DFT results

hexagonal Ti3Nb2Ge3 (space group P6_3/mcm) / r2SCAN / net magnetic moment μ: 0.0 Bohr magnetons per atom
monoclinic SrCl2·2H2O (space group C2/c) / r2SCAN+rVV10 / net magnetic moment μ: 0.0 Bohr magnetons per atom
YAgSe2 (space group Pnma) / r2SCAN+rVV10 / net magnetic moment μ: 0.0 Bohr magnetons per atom
HgSeSO7 (space group P21) / HSE06+D3 / net magnetic moment μ: 0.0 Bohr magnetons per atom
rhombohedral Ca6TeO6(O2)3 (space group R-3) / r2SCAN / net magnetic moment μ: 0.0 Bohr magnetons per atom
tetragonal EuNi2Sb2 (space group I4/mmm) / r2SCAN / net magnetic moment μ: 0.0 Bohr magnetons per atom
monoclinic RbTaO3 (space group C2/m) / r2SCAN / net magnetic moment μ: 0.0 Bohr magnetons per atom
triclinic Tl2ZnSe4 (space group P1) / vdW-DF-cx / net magnetic moment μ: 0.0 Bohr magnetons per atom
ThOsSi (space group P4/nmm) / PBE / net magnetic moment μ: 0.0 Bohr magnetons per atom
Ni3InN (space group Pm-3m) / r2SCAN+rVV10 / net magnetic moment μ: 0.0 Bohr magnetons per atom
hexagonal Ti3Nb2Si3 (space group P6_3/mcm) / r2SCAN / net magnetic moment μ: 0.0 Bohr magnetons per atom
trigonal Ba2H3Br (space group P-3m1) / r2SCAN / net magnetic moment μ: 0.0 Bohr magnetons per atom
cubic ScZrOs2 (space group Fm-3m) / r2SCAN / net magnetic moment μ: 0.0 Bohr magnetons per atom
monoclinic Hg2SeS3O14 (space group Pc) / HSE06+D3 / net magnetic moment μ: 0.0 Bohr magnetons per atom
orthorhombic Pd4Te (space group Cmcm) / r2SCAN / net magnetic moment μ: 0.0 Bohr magnetons per atom
trigonal Co3BeSi2 (space group P-3m1) / PBE / net magnetic moment μ: 0.2 Bohr magnetons per atom
monoclinic KPdGe (space group C2/m) / r2SCAN+rVV10 / net magnetic moment μ: 0.0 Bohr magnetons per atom
tetragonal ZrAsS (space group P4/nmm) / r2SCAN+rVV10 / net magnetic moment μ: 0.0 Bohr magnetons per atom
monoclinic CaAlSiN3 (space group Cc) / r2SCAN / net magnetic moment μ: 0.0 Bohr magnetons per atom
monoclinic Ta3S2 (space group P2/c) / r2SCAN / net magnetic moment μ: 0.0 Bohr magnetons per atom
tetragonal CsPt5GaSb2 (space group P4/mmm) / r2SCAN+rVV10 / net magnetic moment μ: 0.0 Bohr magnetons per atom
tetragonal PrNiP2 (space group I-4m2) / r2SCAN (remark: 4f moments left out) / net magnetic moment μ: 0.0 Bohr magnetons per atom
monoclinic CaCeBi2O6 (space group P2/m) / r2SCAN / net magnetic moment μ: 0.0 Bohr magnetons per atom
Rb2Zn2O3 (space group P21/c) / r2SCAN / net magnetic moment μ: 0.0 Bohr magnetons per atom
Lu2Hf (space group C2/m) / r2SCAN / net magnetic moment μ: 0.2 Bohr magnetons per atom
beta-GaSe (space group P6_3/mmc) / r2SCAN+rVV10 / net magnetic moment μ: 0.0 Bohr magnetons per atom
monoclinic ZnSO4·H2O (space group C2/c) / r2SCAN+rVV10 / net magnetic moment μ: 0.0 Bohr magnetons per atom
rhombohedral NiTiNbSe6 (space group R3m) / r2SCAN+rVV10 / net magnetic moment μ: 0.0 Bohr magnetons per atom
β-NiAs2 / PBE / net magnetic moment μ: 0.0 Bohr magnetons per atom
rhombohedral MgZrN2 (space group R-3m) / r2SCAN / net magnetic moment μ: 0.0 Bohr magnetons per atom
orthorhombic In2TiO5 (space group Pnma) / r2SCANh / net magnetic moment μ: 0.0 Bohr magnetons per atom
orthorhombic PtGe2 (space group Pnnm) / PBE / net magnetic moment μ: 0.0 Bohr magnetons per atom